First-principles data

| formula | space group | system | theory | remark | result |
|---|---|---|---|---|---|
| ScHfZr2 | Pnma, no. 62 | - | optB88-vdW | - | near-Fermi-level density of states (DOS, window half-width ≈ 0.4 eV) 1.044 states/eV per atom |
| HfV2H4 | I41/a, no. 88 | Ni dopant on a vanadium site (Ni_{V}), 12.5% Ni | WC | - | near-Fermi-level density of states (DOS, window half-width ≈ 0.4 eV) 0.466 states/eV per atom |
| HfPd5Al | P4/mmm | neutral Hf-on-Al antisite, 56-atom cell | optB88-vdW | - | near-Fermi-level density of states (DOS, window half-width ≈ 0.4 eV) 0.191 states/eV per atom |
| Nb2Cr | I4/mmm, no. 139 | - | DFT (LDA) | - | near-Fermi-level density of states (DOS, window half-width ≈ 0.4 eV) 1.100 states/eV per atom |
| Heusler MnCo2Ge | - | Al dopant on a Mn site (Al_{Mn}), 25% Al | DFT-PBEsol | - | near-Fermi-level density of states (DOS, window half-width ≈ 0.4 eV) 0.387 states/eV per atom; spin polarisation near the Fermi level 49.19 %; total spin magnetic moment of the cell 16.01 μ_B; maximum atom-resolved spin moment 2.978 μ_B |
| Pt2Sn | I4/mmm | Cu substituting for Pt, 1 in 16 | DFT-r2SCAN | - | near-Fermi-level density of states (DOS, window half-width ≈ 0.4 eV) 0.328 states/eV per atom |
| Zr5Pb3 | P63/mcm, no. 193 | neutral H interstitial defect (H_{i}), 32-atom cell | r2SCAN+SOC | - | near-Fermi-level density of states (DOS, window half-width ≈ 0.4 eV) 0.693 states/eV per atom |
| LaNiGe | P4/nmm, no. 129 | neutral La interstitial (La_{i}), 24-atom cell | DFT-r2SCAN | - | near-Fermi-level density of states (DOS, window half-width ≈ 0.4 eV) 0.691 states/eV per atom |
| Ti7Sn4 | C2/m, no. 12 | Ga dopant on a Sn site (Ga_{Sn}) (10-fold site), 1 in 12 | r2SCAN+D3(BJ) | - | near-Fermi-level density of states (DOS, window half-width ≈ 0.4 eV) 0.921 states/eV per atom |
| La4Ni3Pb4 | R3, no. 146 | - | HISS | - | near-Fermi-level density of states (DOS, window half-width ≈ 0.4 eV) 0.473 states/eV per atom |
| Zr2TaSe5Te | Cm, no. 8 | - | vdW-DF3-opt1 | - | near-Fermi-level density of states (DOS, window half-width ≈ 0.4 eV) 0.405 states/eV per atom |
| CaIrPtSi2 | P4/nmm, no. 129 | neutral Si interstitial (Si_{i}), 30-atom cell | rMS-RPBEl | - | near-Fermi-level density of states (DOS, window half-width ≈ 0.4 eV) 0.304 states/eV per atom |
| Fe4Ni3 | P-1 | neutral Fe vacancy (site 1 of 5), 28-atom cell | DFT-HSE06 | doubtful: the cells may be in different spin or electronic states, so their differences needn't come from the stated change | near-Fermi-level density of states (DOS, window half-width ≈ 0.4 eV) 0.369 states/eV per atom; spin polarisation near the Fermi level -43.90 %; total spin magnetic moment of the cell 54.61 μ_B; maximum atom-resolved spin moment 3.271 μ_B |
| Hf3InN | Cmcm | neutral Hf vacancy (14-fold site), 30-atom cell | optB88-vdW | - | near-Fermi-level density of states (DOS, window half-width ≈ 0.4 eV) 0.520 states/eV per atom |
| Zr2PtNi3Si4 | P-4m2, no. 115 | neutral antisite Zr on the Ni sublattice (Zr_{Ni}) (5-fold site), 40-atom cell | r2SCAN+rVV10 | - | near-Fermi-level density of states (DOS, window half-width ≈ 0.4 eV) 0.495 states/eV per atom |
| ordered Mg0.5Zn0.5Pd | I4/mmm, no. 139 | neutral missing Pd atom (v_{Pd}), 32-atom cell | DFT (LDA) | - | near-Fermi-level density of states (DOS, window half-width ≈ 0.4 eV) 0.284 states/eV per atom |
| NiAs-type AlP | P63/mmc, no. 194 | - | DFT (LDA) | - | near-Fermi-level density of states (DOS, window half-width ≈ 0.4 eV) 0.201 states/eV per atom |
| Sc4BiSb2 | I-42d, no. 122 | neutral missing Sc atom (v_{Sc}), 28-atom cell | SOGGA | - | near-Fermi-level density of states (DOS, window half-width ≈ 0.4 eV) 0.894 states/eV per atom |
| Nb2Mn3Pd | P63/mmc, no. 194 | Li dopant on a Pd site (Li_{Pd}), 1 in 6 | DFT-PBEsol | doubtful: the average over energy may be far from the value at the Fermi level itself, and can even change the other way | near-Fermi-level density of states (DOS, window half-width ≈ 0.4 eV) 0.978 states/eV per atom |
| U2Cu2As3O | P4/nmm, no. 129 | Si dopant on an As site (Si_{As}) (site 3 of 3), 16.7% Si | DFT-r2SCAN | - | near-Fermi-level density of states (DOS, window half-width ≈ 0.4 eV) 0.663 states/eV per atom; spin polarisation near the Fermi level 75.82 %; total spin magnetic moment of the cell 8.153 μ_B; maximum atom-resolved spin moment 2.206 μ_B |
| SnNbVS6 | P3m1 | P substituting for S (site 5 of 6), 4.17% P | GAM | doubtful: the cells may differ in a second way, such as a distortion that only some of them made, so their differences needn't come from the stated change | near-Fermi-level density of states (DOS, window half-width ≈ 0.4 eV) 0.399 states/eV per atom; spin polarisation near the Fermi level 46.06 %; total spin magnetic moment of the cell 4.297 μ_B; maximum atom-resolved spin moment 1.529 μ_B |
| Ta2Se | P4/nmm, no. 129 | - | mBEEF | - | near-Fermi-level density of states (DOS, window half-width ≈ 0.4 eV) 0.554 states/eV per atom |
| WRh7 | Fm-3m, no. 225 | - | DFT-PBEsol | - | near-Fermi-level density of states (DOS, window half-width ≈ 0.4 eV) 1.062 states/eV per atom |
| BaCa2Mg | P4/mmm, no. 123 | Cu dopant on a Mg site (Cu_{Mg}), 1 in 8 | DFT-PBEsol | - | near-Fermi-level density of states (DOS, window half-width ≈ 0.4 eV) 1.249 states/eV per atom |
| CaNiGa6 | P4/mmm, no. 123 | In dopant on a Ga site (In_{Ga}) (9-fold site), 1 in 24 | DFT-r2SCAN | - | near-Fermi-level density of states (DOS, window half-width ≈ 0.4 eV) 0.262 states/eV per atom |
| SnSb3 | R-3m | - | DFT-HSE06 | - | near-Fermi-level density of states (DOS, window half-width ≈ 0.4 eV) 0.275 states/eV per atom |
| UAsSb | P4/nmm, no. 129 | - | PBEsol+SOC | - | near-Fermi-level density of states (DOS, window half-width ≈ 0.4 eV) 1.503 states/eV per atom; maximum atom-resolved spin moment 1.338 μ_B; maximum absolute site-resolved orbital moment m_orb 2.112 μ_B |
| MgSc3Au2 | P4/mmm, no. 123 | neutral missing Sc atom (v_{Sc}) (13-fold site), 54-atom cell | DFT-PBEsol | - | near-Fermi-level density of states (DOS, window half-width ≈ 0.4 eV) 0.910 states/eV per atom |
| C15 LuRh2 | - | Ru dopant on a Rh site (Ru_{Rh}), 1 in 16 | DFT-r2SCAN | - | near-Fermi-level density of states (DOS, window half-width ≈ 0.4 eV) 0.704 states/eV per atom |
| Ir4Cu | I4/m, no. 87 | Ag dopant on an Ir site (Ag_{Ir}), 25% Ag | rMS-RPBEl | - | near-Fermi-level density of states (DOS, window half-width ≈ 0.4 eV) 0.988 states/eV per atom |
| Fe5Al3 | Cmmm | - | DFT (LDA) | - | near-Fermi-level density of states (DOS, window half-width ≈ 0.4 eV) 1.022 states/eV per atom; spin polarisation near the Fermi level -12.10 %; maximum atom-resolved spin moment 1.939 μ_B; spin-orbit-induced magnetic anisotropy energy (positive for an easy axis) -0.013 meV/atom; magnetocrystalline anisotropy energy per unit volume (positive values favor an easy axis) -0.196 MJ/m³; orbital moment m_orb of the most strongly magnetic element 0.024 μ_B |
| IrPt3Sb8 | R-3, no. 148 | Bi dopant on a Sb site (Bi_{Sb}) (next to 3 Pt and 1 Sb), 6.25% Bi | DFT-HSE06 | - | near-Fermi-level density of states (DOS, window half-width ≈ 0.4 eV) 0.321 states/eV per atom |